Simulation summary

a-InZnO (In:Zn = 1:5), H atom (neighbours Zn at 1.62 Å (which has 3 O), Zn at 1.71 Å (3 O); nearest O at 2.42 and 2.97 Å) at an O vacancy holding one H (charge +1; as H on metal; the missing O was bonded to 4 Zn; nearest metals Zn at 1.9 Å, Zn at 2.0 Å, Zn at 2.1 Å, Zn at 3.1 Å and Zn at 3.1 Å) by DFT-r2SCAN (remark: such values missed their lab check, which had only other elements; a learned potential made the glass) → nuclear quadrupole coupling constant C_Q of ²H 0.059 MHz, η (EFG) 0.57
amorphous In-Ga-Zn-O (In:Ga:Zn = 2:3:1), H atom (neighbours Zn at 1.69 Å (which has 4 O), In at 1.91 Å (4 O); nearest O at 2.51 and 2.69 Å) at an O vacancy holding one H (charge -1; as H on metal; the missing O was bonded to 1 In, 1 Ga and 1 Zn; nearest metals In at 1.8 Å, Zn at 2.1 Å, Ga at 2.3 Å, In at 3.2 Å and In at 3.3 Å) by HSE06 on r²SCAN geometries (remark: such values missed their lab check, which had only other elements; a learned potential made the glass; it may ionize in a larger cell; metals trap two of the electrons, and in HSE06 such forms are almost never as stable as charge +1; includes a lasting rearrangement of the glass) → nuclear quadrupole coupling constant C_Q of ²H 0.062 MHz, η (EFG) 0.26
amorphous Ga-Zn oxide (Ga:Zn = 2:1), H atom (of a hydroxyl; nearest O at 0.968 and 2.49 Å; its O has Ga at 1.89 Å (which has 4 O), Zn at 2.07 Å (4 O)) at interstitial H (charge -1; as a hydroxyl; nearest metals Ga at 2.4 Å, Zn at 2.6 Å, Zn at 2.7 Å, Zn at 3.1 Å and Ga at 3.2 Å) by HSE06 on r²SCAN geometries (remark: such values missed their lab check, which had only other elements; a learned potential made the glass; metals trap two of the electrons) → nuclear quadrupole coupling constant C_Q of ²H 0.295 MHz, η (EFG) 0.04
a-InZnO (In:Zn = 5:1), H atom (of a hydroxyl; nearest O at 0.984 and 1.91 Å; its O has In at 2.23 Å (which has 6 O), In at 2.26 Å (5 O), In at 2.28 Å (5 O)) at interstitial H (charge +1; as a hydroxyl; nearest metals In at 2.4 Å, In at 2.6 Å, Zn at 2.8 Å, In at 2.8 Å and In at 2.8 Å) by DFT-r2SCAN (remark: such values missed their lab check, which had only other elements; a learned potential made the glass) → nuclear quadrupole coupling constant C_Q of ²H 0.241 MHz, η (EFG) 0.06
amorphous In-Ga-Zn-O (In:Ga:Zn = 1:2:1), H atom (of a hydroxyl; nearest O at 0.970 and 2.05 Å; its O has Ga at 1.87 Å (which has 4 O), Zn at 2.02 Å (4 O)) at interstitial H (charge +1; as a hydroxyl; nearest metals Ga at 2.5 Å, Zn at 2.5 Å, Zn at 2.6 Å, In at 2.8 Å and Ga at 3.0 Å) by DFT-r2SCAN (remark: such values missed their lab check, which had only other elements; a learned potential made the glass) → nuclear quadrupole coupling constant C_Q of ²H 0.278 MHz, η (EFG) 0.06
a-GaZnO (Ga:Zn = 1:2), H atom (neighbours Zn at 1.56 Å (which has 3 O); nearest O at 2.56 and 2.58 Å) at an O vacancy holding one H (charge -1; as H on metal; the missing O was bonded to 1 Ga and 2 Zn; nearest metals Zn at 1.5 Å, Ga at 1.6 Å, Zn at 1.9 Å, Ga at 3.2 Å and Zn at 3.2 Å) by LAK on r²SCAN geometries (remark: such values missed their lab check, which had only other elements; a learned potential made the glass; metals trap two of the electrons, and in HSE06 such forms are almost never as stable as charge +1) → nuclear quadrupole coupling constant C_Q of ²H 0.070 MHz, η (EFG) 0.10
amorphous InGaZnO₄ quenched at 270 K/ps, H atom (neighbours Ga at 1.53 Å (which has 3 O); nearest O at 2.58 and 2.63 Å) at an O vacancy with one H 4.6 Å away (charge +1; as H on metal; the missing O was bonded to 1 In and 3 Zn; the metals nearest to the vacant site are Zn at 1.9 Å, Zn at 2.3 Å, In at 2.6 Å, Zn at 2.9 Å and Ga at 3.2 Å) by LAK on r²SCAN geometries (remark: such values missed their lab check, which had only other elements; a learned potential made the glass; includes a lasting rearrangement of the glass) → nuclear quadrupole coupling constant C_Q of ²H 0.094 MHz, η (EFG) 0.02
amorphous In-Zn oxide (In:Zn = 1:2), H atom (neighbours Zn at 1.63 Å (which has 3 O), Zn at 1.72 Å (3 O); nearest O at 2.74 and 2.86 Å) at an O vacancy holding one H (charge +1; as H on metal; the missing O was bonded to 1 In and 3 Zn; nearest metals Zn at 1.9 Å, Zn at 1.9 Å, In at 2.4 Å, Zn at 2.8 Å and In at 3.0 Å) by HSE06 on r²SCAN geometries (remark: such values missed their lab check, which had only other elements; a learned potential made the glass; includes a lasting rearrangement of the glass; the sign means little, as η is near 1) → nuclear quadrupole coupling constant C_Q of ²H -0.049 MHz, η (EFG) 0.91
amorphous In-Ga-Zn-O (In:Ga:Zn = 2:1:3), H atom (neighbours Zn at 1.72 Å (which has 4 O), Zn at 1.81 Å (4 O); nearest O at 2.57 and 2.65 Å; H at 1.59 Å) at two interstitial H from a split H2 (charge 0; as one H on metal and a hydroxyl; the metals nearest to either H are Zn at 1.7 Å, Zn at 1.8 Å, Zn at 2.2 Å, In at 2.6 Å and In at 2.8 Å) by DFT-r2SCAN (remark: such values missed their lab check, which had only other elements; a learned potential made the glass) → nuclear quadrupole coupling constant C_Q of ²H 0.047 MHz, η (EFG) 0.34
a-InGaO (In:Ga = 2:1), H atom (of a hydroxyl; nearest O at 0.991 and 1.75 Å; its O has In at 2.16 Å (which has 6 O), In at 2.27 Å (6 O), In at 2.32 Å (6 O)) at interstitial H (charge -1; as a hydroxyl; nearest metals In at 2.5 Å, In at 2.7 Å, In at 2.7 Å, In at 2.7 Å and In at 2.8 Å) by DFT-r2SCAN (remark: such values missed their lab check, which had only other elements; a learned potential made the glass; metals trap two of the electrons, and in HSE06 such forms are almost never as stable as charge +1; includes a lasting rearrangement of the glass) → nuclear quadrupole coupling constant C_Q of ²H 0.213 MHz, η (EFG) 0.06
a-InGaO (In:Ga = 1:1), H atom (neighbours Ga at 1.70 Å (which has 2 O), In at 2.14 Å (5 O); nearest O at 2.39 and 2.70 Å) at an O vacancy holding one H (charge -1; as H on metal; the missing O was bonded to 3 In and 1 Ga; nearest metals Ga at 1.5 Å, In at 2.4 Å, In at 2.4 Å, In at 2.5 Å and Ga at 3.6 Å) by DFT-r2SCAN (remark: such values missed their lab check, which had only other elements; a learned potential made the glass; it may ionize in a larger cell; metals trap two of the electrons, and in HSE06 such forms are almost never as stable as charge +1) → nuclear quadrupole coupling constant C_Q of ²H 0.055 MHz, η (EFG) 0.11
amorphous In-Zn oxide (In:Zn = 2:1), H atom (neighbours In at 1.91 Å (which has 5 O), In at 2.02 Å (5 O); nearest O at 2.71 and 2.74 Å) at interstitial H (charge -1; as H on metal; nearest metals In at 1.9 Å, In at 2.0 Å, Zn at 2.9 Å, In at 3.1 Å and In at 3.1 Å) by HSE06 on r²SCAN geometries (remark: such values missed their lab check, which had only other elements; a learned potential made the glass; usually not the lowest form at this charge) → nuclear quadrupole coupling constant C_Q of ²H 0.055 MHz, η (EFG) 0.10
a-InZnO (In:Zn = 1:3), H atom (neighbours Zn at 1.60 Å (which has 2 O), Zn at 1.70 Å (3 O); nearest O at 2.17 and 2.61 Å) at an O vacancy with one H 2.5 Å away (charge -1; as H on metal; the missing O was bonded to 1 In and 3 Zn; the metals nearest to the vacant site are Zn at 1.5 Å, Zn at 1.7 Å, In at 2.1 Å, Zn at 2.1 Å and Zn at 3.1 Å) by LAK on r²SCAN geometries (remark: such values missed their lab check, which had only other elements; a learned potential made the glass; it may ionize in a larger cell; metals trap two of the electrons, and in HSE06 such forms are almost never as stable as charge +1) → nuclear quadrupole coupling constant C_Q of ²H 0.066 MHz, η (EFG) 0.44
amorphous In-Ga-Zn-O (In:Ga:Zn = 4:1:1), H atom (neighbours In at 1.84 Å (which has 4 O), In at 1.93 Å (5 O); nearest O at 2.61 and 2.64 Å; H at 2.09 Å) at an O vacancy holding two H (charge 0; as two H on metals; the missing O was bonded to 3 In and 1 Zn; nearest metals In at 2.2 Å, Zn at 2.2 Å, In at 2.3 Å, In at 2.5 Å and Ga at 3.2 Å) by LAK on r²SCAN geometries (remark: such values missed their lab check, which had only other elements; a learned potential made the glass) → nuclear quadrupole coupling constant C_Q of ²H 0.049 MHz, η (EFG) 0.48
amorphous In-Ga-Zn-O (In:Ga:Zn = 3:1:2), H atom (of a hydroxyl; nearest O at 0.980 and 2.15 Å; its O has Zn at 2.11 Å (which has 4 O), In at 2.17 Å (5 O), In at 2.34 Å (6 O)) at interstitial H (charge +1; as a hydroxyl; nearest metals Zn at 2.4 Å, In at 2.5 Å, Zn at 2.7 Å, In at 2.8 Å and Ga at 2.8 Å) by DFT-r2SCAN (remark: such values missed their lab check, which had only other elements; a learned potential made the glass) → nuclear quadrupole coupling constant C_Q of ²H 0.254 MHz, η (EFG) 0.05
amorphous In-Ga-Zn-O (In:Ga:Zn = 5:1:6), H atom (neighbours Zn at 1.69 Å (which has 4 O), Zn at 1.93 Å (4 O), In at 2.27 Å (5 O); nearest O at 2.54 and 2.60 Å) at interstitial H (charge -1; as H on metal; nearest metals Zn at 1.7 Å, Zn at 1.9 Å, In at 2.3 Å, Zn at 2.5 Å and Zn at 3.1 Å) by HSE06 on r²SCAN geometries (remark: such values missed their lab check, which had only other elements; a learned potential made the glass; usually not the lowest form at this charge; includes a lasting rearrangement of the glass) → nuclear quadrupole coupling constant C_Q of ²H 0.044 MHz, η (EFG) 0.41